First-principles data

amorphous Ge0.22Te0.65Se0.13 by r2SCAN with HSE06's shift (remark: a learned potential made the glass) -> refractive index at 1550 nm 4.114
amorphous Ge32As25Te43 by r2SCAN with HSE06's shift (remark: a learned potential made the glass) -> refractive index at 1550 nm 4.368
amorphous Si0.42Te0.27Se0.31 by r2SCAN with HSE06's shift (remark: a learned potential made the glass) -> refractive index at 1550 nm 2.605
amorphous Si42Se58 by r2SCAN with HSE06's shift (remark: a learned potential made the glass) -> refractive index at 1550 nm 2.234
amorphous Ge0.1Si0.12As0.29Se0.49 by r2SCAN with HSE06's shift (remark: a learned potential made the glass) -> refractive index at 1550 nm 2.680
amorphous As0.48Te0.12Se0.4 by r2SCAN with HSE06's shift (remark: a learned potential made the glass) -> refractive index at 1550 nm 3.283
amorphous Si42Ge21Se37 by r2SCAN with HSE06's shift (remark: a learned potential made the glass) -> refractive index at 1550 nm 3.164
amorphous Sn0.14Ge0.43Se0.43 by r2SCAN with HSE06's shift (remark: a learned potential made the glass) -> refractive index at 1550 nm 4.178